Simulation summary

In1 P1, Si–Cd defect pair (Si_In–Cd_In), charge 0, Cs symmetry, local vibrational mode: the 2nd highest of 8 found about its light atoms
functional: PBEsol at r²SCAN's lattice
remark: further local modes may be missing
harmonic frequency calculated in the 64-atom host supercell with one k-point: 400 1/cm

amorphous GaZnO_x (Ga/Zn = 2/1), O atom (bonded to 3 Ga; 3.71 Å from the defect) at interstitial H (charge +1; as a hydroxyl; nearest metals Ga at 2.4 Å, Zn at 2.5 Å, Ga at 2.5 Å, Ga at 2.6 Å and Zn at 3.3 Å)
functional: DFT-r2SCAN
remark: such values missed their lab check; a learned potential made the glass
C_Q(¹⁷O): 5.76 MHz
ηQ: 0.30

monoclinic ZrO2 (P21/c), Ta on Zr's site next to Y on Zr's site, charge 0
functional: DFT-r2SCAN
remark: such values missed their lab check
O 1s binding energy shift from the defect-free crystal in the initial-state approximation, for one atom 3.0 Å from the defect centre (lower value of 2 site types at this distance): -0.13 eV
O 1s BE(defective) − BE(pristine), initial state only, single atom, higher-valued of 2 kinds of site at 3.0 Å from the defect centre: 0.23 eV
initial-state O 1s core-level shift ΔEB with respect to the perfect crystal for the atom at 3.4 Å from the defect centre: -0.28 eV
O 1s binding energy shift from the defect-free crystal in the initial-state approximation, for one atom 3.8 Å from the defect centre (lower value of 2 site types at this distance): -0.23 eV
O 1s BE(defective) − BE(pristine), initial state only, single atom, higher-valued of 2 kinds of site at 3.8 Å from the defect centre: 0.17 eV
initial-state O 1s core-level shift ΔEB with respect to the perfect crystal for the atom at 4.0 Å from the defect centre: 0.28 eV

wurtzite BeO (P63mc), B on Be's site next to F on O's site, charge -2, atom: Be with 2 O at 1.65 to 1.67 Å, 1 F at 1.73 Å and 1 B at 1.90 Å, 1.7 Å from the defect
functional: DFT-r2SCAN
Be Bader charge q (ground state): 1.68 e
change in Be Bader charge relative to the perfect crystal: -0.04 e

non-crystalline In–Ga–Zn oxide with [In]:[Ga]:[Zn] = 2:1:2, O atom (neighbours Ga at 1.94 Å (which has 4 O), Zn at 2.05 Å (4 O), In at 2.11 Å (6 O); 2.52 Å from the defect) at an O vacancy holding one H (charge 0; as H on metal; the missing O was bonded to 2 In and 1 Ga; nearest metals Ga at 1.6 Å, In at 1.7 Å, Ga at 3.3 Å, In at 3.4 Å and Zn at 3.5 Å)
functional: DFT-r2SCAN
remark: a learned potential made the glass; it may ionize in a larger cell; this form is never the stable one in HSE06
l = 0 component of the spin population in the atom's PAW augmentation sphere: 0.005 electrons
p contribution to the atom's net spin in its projector augmented-wave (PAW) sphere: 0.057 electrons

oxygen interstitial defect in amorphous In-Ga-Zn oxide of metal composition In:Ga:Zn = 4:2:3, at a site where it rests at charge 0 as a peroxide ion, with O bonded to In at 2.14 Å, In at 2.25 Å, In at 2.34 Å, and O bonded to In at 2.15 Å
functional: HISS
remark: a learned potential made the glass; not checked against measurements, and a related check on crystals missed; a single hole may be bound too weakly; one site in one model; includes a lasting rearrangement of the glass
correlation energy U: -0.81 eV

C1 Mo1 (P-6m2), Pt diffusion via vacancies, substitutional on the C site, paired with V_C
functional: DFT-r2SCAN
QTAIM charge of Pt in the ground-state configuration: -0.75 e
m_Pt, lowest-energy state: 0 μ_B
relaxation volume in the lowest-energy state: 12.9 Å^3
shortest Pt-C distance in the lowest-energy state: 2.40 Å
shortest Pt-Mo distance in the lowest-energy state: 2.40 Å

Si_C near the 4H-SiC(11-20)/SiO2 interface, in 4H-SiC, 2.0 Å from interface 1, site coordinated by 4 Si
functional: HISS
remark: one site in one model; includes a wider rearrangement of the stack; the same calculation in HSE06 missed its lab check
effective U for charge state +1: 0.08 eV
effective U for charge state 0: 2.62 eV
effective U for charge state -1: 0.26 eV

Mg- and Ta-codoped o-HfO2 (Pca2₁), Mg at 3.12% and Ta at 6.25% of the cation sublattice, cell and ions relaxed to zero stress, single Hf29Ta2MgO64 SQS cell
functional: r²SCAN+rVV10
remark: not checked against measurements
cell parameter a: 5.224 Å
b-axis lattice constant: 5.004 Å
c-axis lattice constant: 5.035 Å

AlN(10-10) surface with each top-layer Al capped by one OH and each top-layer N by one H, band of the torsion of CH3 bonded to N (mixed with the skeletal bend at Hf bonded to three N and two O; 3 modes per cell) at the reacting site after the step O-H* + Hf(NMe2)4 → O-Hf(NMe2)3* + HNMe2, simulation cell of 0.9 nm²
functional: rev-vdW-DF2
remark: not checked against measurements; the product may have lower forms; less sure, as it couples to atoms that were held
infrared intensity per cell for polarization perpendicular to the surface: 12 km/mol

interfacial N dangling bond backed by two Si and one Ga, with H added, in Si3N4 on the polar faces of Al0.25Ga0.75N, 1.4 Å into a-Si3N4 from interface 1, where Si3N4 meets the metal-polar (0001) face of Al0.25Ga0.75N
functional: HISS
remark: one site in one model; shallow levels aren't counted; a lower structure may be missing; the defect moves or rebonds away from this site; the carrier is trapped on other atoms nearby
stable charge state at the VBM of Al0.25Ga0.75N: 2 e
stable defect charge state at EF = EC of Al0.25Ga0.75N: 0.00 e

the aqueous cleavage of the Si-N bond of SiF2-NH in the ring SiF2NH(SiH2NH) (a cluster model of silicon nitride) by HF with H3O⁺, 3 further explicit waters, etchant at 1 mol/L, its parts already together, associative path
functional: PBE0-D3(BJ)/SMD//B3LYP-D4
remark: this method missed its lab check; in ωB97M-V/SMD it lies below a neighboring minimum, so is no barrier from that side; a structure keeps a stray imaginary mode
ΔG of TS2 vs. separated reactants (Si–N cleavage, 25 °C): -75.4 kJ/mol